{"formula": "freestanding (001)-oriented Hf₀.₅Zr₀.₅O₂ thin film 4 cation layers thick, cut from the ferroelectric orthorhombic Pca2_1 phase", "case": "polar axis c, Hf and Zr in alternate planes, 1×2 cell, with 1 × (O²⁻ added on the positive face and O²⁻ taken off on the negative face) per 53 Å² cell", "xc": "r²SCAN on r²SCAN+rVV10 geometries", "remark": "not checked against measurements", "bulk energy of the parent phase with respect to monoclinic P21/c bulk [meV per cation]": 55.3}
{"formula": "dissociation of SiOC(CH₃)(CHC(CH₃)(O))* into acac* and Si* on Mo(321)", "case": "acac: acetylacetonate", "xc": "optB88-vdW//rev-vdW-DF2", "remark": "not checked against measurements", "reaction energy with each species adsorbed separately [eV]": -0.65}
{"formula": "fluorine-on-oxygen substitutional defect in amorphous indium-gallium-zinc oxide (In:Ga:Zn molar ratio of 2:3:1)", "case": "at an O site originally bonded to Ga at 1.94 Å, Ga at 2.06 Å, In at 2.23 Å, In at 2.37 Å", "xc": "HSE06 (relaxed in HSE06)", "remark": "a learned potential made the glass; not checked against measurements; one site in one model", "O vacancy filling energy relative to ½F₂ (q = 0 empty, q = +1 filled, EF at the CBM, negative if exothermic) [eV]": -4.72, "O vacancy filling energy relative to ½F₂ (q = +2 empty, q = +1 filled, EF at the CBM, negative if exothermic) [eV]": -4.77}
{"formula": "TiO₂:In (rutile, 2 In_Ti + 1 V_O in 12 f.u.)", "case": "lowest arrangement found, stress-free, space group Pm", "xc": "GGA-PBEsol", "remark": "not checked against measurements; the rutile cell can't hold a distortion that may lower it", "theoretical energy band gap [eV]": 1.92}
{"formula": "gas-phase ion-pair formation e⁻ + GaH2(SiMe3) → GaH(SiMe3)⁺ + H⁻ + e⁻", "xc": "ωB97M-V//ωB97X-D3(BJ)", "remark": "not checked against measurements", "Eth (thermochemical, 0 K) [eV]": 8.34}
{"formula": "TiN(100) (clean surface)", "case": "reaction ZrCl4 → ZrCl3* + Cl* at a full inhibitor layer of butanethiol (bound by BuSH → C4H9S* + ½ H2; 5.6 per nm²), 1.78 nm² cell", "xc": "optB88-vdW//r²SCAN+rVV10", "remark": "not checked against measurements; other bonds change too; the inhibitors move aside, over an unknown barrier; the reference layer relaxed to a lower form", "ΔEr for forming the adsorbed products from the non-interacting reactants [eV]": 0.79}
{"formula": "diamond cubic Si", "sg": "Fd-3m", "case": "Al on Si's site next to Au on Si's site, charge -1, spin 1/2, about Cs symmetry, nucleus: Si with 4 Si at 2.36 Å, 3.82 Å from the atom with the most spin, mean of 2 alike", "xc": "HSE", "remark": "the isotropic part lacks core polarization", "²⁹Si HFC Axx (principal value of smallest magnitude) [MHz]": -18.7, "middle principal silicon-29 HFC value by magnitude [MHz]": -19.3, "²⁹Si A-tensor eigenvalue of greatest magnitude [MHz]": -31.5}
{"formula": "the gas-phase ion-pair formation e⁻ + RuF(CO)4 → RuF(CO)3⁻ + CO⁺ + e⁻", "xc": "B2GP-PLYP-D3(BJ)//ωB97X-D3(BJ)", "remark": "not checked against measurements", "Eth (thermochemical, 0 K) [eV]": 12.00}
{"formula": "amorphous TiO2 with 4.1 OH per nm²", "case": "reaction [C2H5O]* + HfCl4 → Cl* + [C2H5O]HfCl3 at a full inhibitor layer of ethanol (bound by EtOH + OH* → C2H5O* + H2O; 4.1 per nm²), 1.46 nm² cell, gas at 10 Pa", "xc": "transition-state theory on ωB97M-V//r²SCAN+rVV10", "remark": "not checked against measurements; a higher saddle may lie on the way; no saddle was found; one patch of a glass that a learned potential made; the adsorbed product is only the whole precursor, with a bridging ligand; the products lie above the transition state; with estimated vibrations", "log₁₀ of the net reaction rate per surface site (s⁻¹) at 150 °C, side reactions ignored": -2.0, "log₁₀ of the net reaction rate per surface site (s⁻¹) at 250 °C, side reactions ignored": 2.3, "log₁₀ of the net reaction rate per surface site (s⁻¹) at 350 °C, side reactions ignored": 4.0}
{"formula": "Co substituting for Sc at the Σ5 (210)[001] symmetric tilt grain boundary in L12 Al3Sc", "case": "substituting on the most compressed Sc site, one solute atom per 1.12 nm²", "xc": "r²SCAN", "remark": "not checked against measurements; the solute relaxes over 1 Å off that site", "segregation energy E_seg (zero: solute substituting in bulk Al₃Sc, negative: bound) [eV]": -1.09}
{"formula": "a-Al₂O₃ (7.2 OH/nm²)", "case": "reaction O-H* + Mo(NMe2)4 → O-Mo(NMe2)3* + HNMe2 (Mo(NMe2)4 = tetrakis(dimethylamido)molybdenum), 1.11 nm² cell", "xc": "r²SCAN+rVV10", "remark": "a structure isn't fully relaxed; one patch of a glass that a learned potential made; the slab has a lower form", "transition-state Bader charge of the reacting Mo atom [e]": 1.89, "transition-state Bader charge of the reacting N atom [e]": -1.17}
{"formula": "the reactant complex of the gas-phase ligand exchange RhCl(CO)2 + SiH3N(CH3)2 → Rh(N(CH3)2)(CO)2 + SiH3Cl", "case": "singlet", "xc": "r²SCAN-D4//ωB97X-D3(BJ)", "remark": "not checked against measurements", "enthalpy at 298 K with respect to the infinitely separated reactants [kJ mol⁻¹]": -134.3}
{"formula": "α-cristobalite SiO₂(101) with 4.9 Q3 silanols (single Si-OH) per nm²", "case": "reaction O-Mo(NMe2)3* + H2O → O-Mo(NMe2)2(OH)* + HNMe2 (co-reactant's ligand exchange; following O-H* + Mo(NMe2)4 → O-Mo(NMe2)3* + HNMe2; the grafted Mo is bonded to one O of the surface), 1.63 nm² cell", "xc": "transition-state theory on ωB97M-V//r²SCAN+rVV10", "remark": "r2SCAN+rVV10 missed its lab check on barriers; a lower path may exist; the products lie above the transition state", "base-10 logarithm of the per-site rate (s⁻¹, per free site) of barrier crossing from the gas at 1 Torr and 200 °C": 4.3, "base-10 logarithm of the per-site rate (s⁻¹, per free site) of barrier crossing from the gas at 1 Torr and 300 °C": 3.7, "base-10 logarithm of the per-site rate (s⁻¹, per free site) of barrier crossing from the gas at 1 Torr and 400 °C": 3.3, "log10[k(100 °C)/s⁻¹], starting from the adsorbed state": 9.2, "log10[k(200 °C)/s⁻¹], starting from the adsorbed state": 9.7, "log10[k(300 °C)/s⁻¹], starting from the adsorbed state": 10.1}
{"formula": "unmodified HfO₂(001) in the monoclinic phase", "case": "ordered monolayer of the amine C8H19N (R-NH2 → RNH2*, R = octyl), 2.53 molecules per nm², 2 per cell", "xc": "optB88-vdW on rev-vdW-DF2 geometries", "remark": "this kind of calculation missed its lab check; such changes were mostly too negative; includes a rearrangement of the surface", "vacuum level shift ΔE_vac on coating, excluding band bending [eV]": -1.81}
{"formula": "conversion of Si₂H₆* and Br* into SiH₃SiH₂* and HBr* over the silicon-terminated (10-11) facet of hexagonal MoSi₂", "xc": "harmonic transition-state theory on optB88-vdW//rev-vdW-DF2", "remark": "the same calculation in rev-vdW-DF2 missed its lab check on barriers; a bond is so stretched that an adsorbate may be little more than its pieces", "300 °C reverse rate constant per site at unit coverages, log10(k/s⁻¹)": 4.5}
{"formula": "the gas-phase dissociative ionization e⁻ + GaMe(OtBu) → Ga(OtBu)⁺ + CH3 + 2 e⁻", "xc": "ωB97M-V//ωB97X-D3(BJ)", "remark": "not checked against measurements", "Eth (thermochemical, 0 K) [eV]": 9.64}
{"formula": "Br adatom on the Si-terminated (110) surface of Mo₅Si₃", "xc": "rev-vdW-DF2", "remark": "this method missed its lab check", "adsorption energy E_ads (negative = bound) [eV]": -3.48, "formation energy relative to HBr(g) and H₂(g) [eV]": -1.79}
{"formula": "a-SiCN:H (39 at.% H, Si₃₆N₂₂C₂₈H₅₄)", "case": "reaction Si-H + HCl → Si-Cl + H2 of one molecule with one Si-H bond, at one 1.49 Å bond picked as typical, with the attacked Si bonded to 1 H, 2 N and 1 C, and the leaving H to 1 Si", "xc": "transition-state theory on r²SCAN+rVV10", "remark": "not checked against measurements; the glass is a bond-switching model; no tunnelling or back reaction", "base-10 logarithm of the ZPE-inclusive rate prefactor in s⁻¹ at 25 °C": 14.0, "lg k at 400 °C (rate constant k in s⁻¹, reactant molecule already beside the bond)": 1.8, "base-10 logarithm of the per-bond reaction rate in s⁻¹ under equilibrium with the gas phase (p = 1 bar, T = 400 °C)": -3.5, "base-10 logarithm of the ZPE-inclusive rate prefactor in s⁻¹ at 400 °C": 13.7, "lg k at 900 °C (rate constant k in s⁻¹, reactant molecule already beside the bond)": 6.9, "base-10 logarithm of the per-bond reaction rate in s⁻¹ under equilibrium with the gas phase (p = 1 bar, T = 900 °C)": 0.9}
{"formula": "the gas-phase reaction CuCl(thf) → CuCl + THF", "case": "thf: tetrahydrofuran", "xc": "PBE0-D3(BJ)", "length of the Cu-O bond to the dissociating ligand before dissociation [Å]": 1.907, "Wiberg-Mayer bond order to the leaving group (total)": 0.23, "relaxed force constant of the bond that breaks [N/m]": 150, "total Bader charge of the departing ligand in the reactant complex [e]": 0.09, "vertical electronic dissociation energy (unrelaxed fragments) [kJ mol⁻¹]": 142}
{"formula": "dipolar dissociation (DD) channel e⁻ + SiH₃(NH₂) → [NH₂]⁻ + [SiH₃]⁺ + e⁻ (gas phase)", "xc": "ωB97M-V//ωB97X-D3(BJ)", "remark": "not checked against measurements", "Eth (thermochemical, 0 K) [eV]": 11.70}
{"formula": "amorphous In-Ga-Zn-O (In:Ga:Zn = 2:1:3)", "case": "O atom (bonded to 1 In and 3 Zn; 3.59 Å from the defect) at an O vacancy (charge +2; the missing O was bonded to 1 In, 1 Ga and 2 Zn; nearest metals Zn at 2.1 Å, Zn at 2.2 Å, In at 2.4 Å, Ga at 2.5 Å and In at 3.0 Å)", "xc": "r²SCAN", "remark": "such values missed their lab check; a learned potential made the glass", "¹⁷O C_Q [MHz]": -1.54, "quadrupolar asymmetry": 0.46}
{"formula": "BN", "sg": "No. 216", "case": "vacancy–vacancy complex (Vac(B)–Vac(N)), charge -1, spin 1/2, about Cs symmetry, nucleus: B with 4 N at 1.47 to 1.59 Å, 3.05 Å from the atom with the most spin, mean of 2 alike", "xc": "r²SCAN on HSE06 geometries", "nuclear quadrupole coupling constant of ¹¹B [MHz]": -1.30, "site spin magnetisation (Voronoi-cell integration) [electrons]": -0.003}
{"formula": "nitrogen incorporated in place of oxygen in the amorphous InGaZnO₄ network", "case": "at an O site originally bonded to Ga at 1.86 Å, Zn at 1.97 Å, In at 2.21 Å", "xc": "DD-PBE0", "remark": "a learned potential made the glass; not checked against measurements, and a related check on crystals missed; a single hole may be bound too weakly; one site in one model", "Ec − ε(0/+) [eV]": 0.87, "Ec − ε(-/0) [eV]": 1.33, "ε(0/+) − Ev [eV]": 2.73, "ε(-/0) − Ev [eV]": 2.27}
{"formula": "Ge", "case": "vacancy, at the measured lattice, charge -1, spin 1/2, about Cs symmetry, nucleus: Ge with 4 Ge at 2.45 to 2.49 Å, 2.49 Å from the atom with the most spin", "xc": "r²SCAN on HSE06 geometries", "remark": "probably depends on the cell's size; sensitive to the k-mesh", "site spin magnetisation (Voronoi-cell integration) [electrons]": 0.027}
{"formula": "the gas-phase oxidative addition RhCl(CO) + H2O → RhH(OH)Cl(CO)", "xc": "r²SCAN-D4//ωB97X-D3(BJ)", "remark": "the same calculation in ωB97M-V missed its lab check on transition metals' reaction enthalpies", "enthalpy change from reactants to products at 298 K [kJ mol⁻¹]": -51.4}
{"formula": "dissociative electron attachment to gas-phase SnF₃Cl yielding Cl⁻ and SnF₃", "xc": "ωB97M-V//ωB97X-D3(BJ)", "remark": "not checked against measurements", "Eth (thermochemical, 0 K) [eV]": -0.04}
{"formula": "CCNC* dissociation into C2* and CN* on the Al/Co-terminated CoAl(110) surface", "xc": "harmonic transition-state theory on rev-vdW-DF2", "remark": "this method missed its lab check on barriers; the program warned about an electronic state", "300 °C reverse rate constant per site at unit coverages, log10(k/s⁻¹)": 1.1}
{"formula": "gaseous IrCp(C2H4)2", "case": "name: (cyclopentadienyl)bis(ethylene)iridium", "xc": "ωB97X-D3(BJ)", "zero-point energy [eV]": 5.330}
{"formula": "gaseous Ru(EtCp)(dmpd)", "case": "dmpd: 2,4-dimethylpentadienyl", "xc": "PBE0-D3(BJ)", "dipole moment [D]": 0.98, "highest occupied molecular orbital eigenvalue, ε_HOMO [eV]": -5.67, "theoretical HOMO–LUMO gap [eV]": 5.46, "vibrational zero-point energy [kJ mol⁻¹]": 794.5, "standard molar entropy at 298 K [J/(mol K)]": 512, "harmonic frequency of the strongest IR band [cm^-1]": 3039}
{"formula": "model Ru native oxide: disordered RuO₂ overlayer on Ru(0001), 3.8 OH per nm²", "case": "reaction HfCl4 → HfCl3* + Cl* at a full inhibitor layer of acetic acid (bound by AcOH + OH* → C2H3O2* + H2O; 3.8 per nm²), less one molecule per cell,, 1.57 nm² cell, gas at 10 Pa", "xc": "transition-state theory on optB88-vdW//r²SCAN+rVV10", "remark": "not checked against measurements; its electronic state is in doubt; one patch of a glass that a learned potential made; the product can fall back, so it assumes a further step that takes 1 s; the reference layer relaxed to a lower form; with estimated vibrations", "log₁₀ of the net reaction rate per surface site (s⁻¹) at 150 °C, side reactions ignored": -4.8, "log₁₀ of the net reaction rate per surface site (s⁻¹) at 250 °C, side reactions ignored": -3.9, "log₁₀ of the net reaction rate per surface site (s⁻¹) at 350 °C, side reactions ignored": -4.8}
{"formula": "zinc at the Σ3 (112)[1-10] symmetric tilt grain boundary in fcc copper", "case": "substituting for Cu 3.2 Å from the boundary plane, one solute atom per 0.63 nm²", "xc": "r²SCAN", "remark": "this method missed its lab check", "E_seg vs. substitutional solute in bulk Cu (E_seg < 0: segregation favored) [eV]": -0.04}
{"formula": "the transition state of the gas-phase protolysis In(CH3)3 + HI → In(CH3)2I + CH4", "case": "singlet path", "xc": "ωB97X-D3(BJ)", "H-C distance (forming bond) [Å]": 1.72, "MBO of the forming H–C bond": 0.19}